hexagonal Ti3Ir2NiAl3 (P-62m), (0001) in-plane biaxial strain of +4.5% / r2SCAN meta-GGA / εzz (z normal to the (0001) plane): -3.457 %
cubic MgScAuCu (F-43m) / DFT (PBEsol) / average volume per atom: 16.9 A^3/atom
rhombohedral CaHgCl2 (R-3m), +3.38% shear, axes [0001] and [11-20] / r2SCAN meta-GGA / lowest q = 0 optical phonon frequency ν_opt (minus sign if imaginary): 14.22 cm-1 / mean clamped-ion dielectric constant: 3.106 / long-wavelength index of refraction (isotropic average): 1.762
monoclinic Ba2BiNbO6 (C2/m) / r2SCAN+D3(BJ) / εs: 204.9
cubic KSrHgSb (F-43m) / HLE16 / hole conductivity effective mass (directional harmonic mean): 0.533 m₀
trigonal MgPb2SSe2 (P3m1) / TPSS / ΔEf: -0.83 eV/atom
Cu3Au-type Pt3In, +2.4% uniaxial deformation along [001] / PET-OMat-S (machine-learned potential) (remark: without LO-TO splitting) / highest-frequency Γ mode without LO–TO splitting: 174 cm-1
CuGa3As2Te2 (P-4m2), +1% biaxial strain in the (110) plane / evGW0@r2SCAN / computed lowest direct band-gap energy E_dir: 0.632 eV
rhombohedral Cs3AuSeS (R3c) / r2SCAN meta-GGA (remark: without LO-TO splitting) / highest-frequency Γ mode without LO–TO splitting: 330 cm-1
rhombohedral BiGaF6 (R-3), (11-20) in-plane biaxial strain of -1% / GLLB-SC / computed Eg: 7.64 eV
hexagonal tellurium trioxide (P6322) / r2SCAN meta-GGA (remark: without LO-TO splitting) / highest-frequency Γ mode without LO–TO splitting: 814 cm-1
orthorhombic Ta2RuCu (Cmmm) / HSE06 hybrid DFT / average volume per atom: 15.3 A^3/atom
trigonal HfSnS4 (P-3m1), (0001) in-plane biaxial strain of +1.5% / TASK / computed lowest direct band-gap energy E_dir: 2.623 eV
monoclinic ordered Sc0.4In0.2Al0.4N (C2/m) / DFT-LDA / average volume per atom: 10.1 A^3/atom
orthorhombic AgCu2PS4 (Pmn21), (001) in-plane biaxial strain of +1.6% / r2SCAN meta-GGA / largest P–ligand distance in the first coordination shell: 2.095 angstrom / εzz (z normal to the (001) plane): -1.081 %
trigonal TiPt2Se3Te3 (P3m1), lattice fixed to that of HfPt2Se3Te3 / BEEF-vdW / electronic density of states near the Fermi level (within about 0.2 eV): 0.281 states/eV per atom
orthorhombic Y2Mn2CoCuGe4 (C222) / r2SCAN meta-GGA / electronic density of states near the Fermi level (within about 0.2 eV): 0.380 states/eV per atom / maximum spin magnetic moment on a single atom: 3.567 μ_B
rhombohedral ordered CoPSe0.25S0.75 (R3) / r2SCAN meta-GGA / εs: 21.3
orthorhombic NaSnI3 (Cmc21) / rVV10 / hole conductivity effective mass (directional harmonic mean): 0.917 m₀
monoclinic ordered Hf0.75Zr1.25S (Cm) / DFT (PBEsol) / ΔEf: -1.16 eV/atom
Sc3SnO (Pm-3m) / HSE06 hybrid DFT / electronic density of states near the Fermi level (within about 0.2 eV): 0.803 states/eV per atom
monoclinic Pb5HgTe6 (C2/m) / r2SCAN meta-GGA / crystallographic density Dx: 8.186 g/cm³ / average distance from each atom to its closest neighbor: 3.181 angstrom / a-axis length: 7.920 angstrom / unit-cell parameter b: 13.70 angstrom / c lattice constant: 7.946 angstrom / β (conventional cell): 109.6 deg
rhombohedral ordered Cd0.5Hg0.5S (R3m), pressurized to 4.5 GPa / r2SCAN meta-GGA / lowest q = 0 optical phonon frequency ν_opt (minus sign if imaginary): 11.92 cm-1
Ti4NiAg (P4/mmm) / r2SCAN+rVV10 / electronic density of states near the Fermi level (within about 0.4 eV): 0.697 states/eV per atom